DFT results

Crystal, Symmetry, Functional, Calculated E_gap [eV]
LaAgTe2, "P3m1, trigonal", an optimally tuned hybrid with spin-orbit coupling, 1.92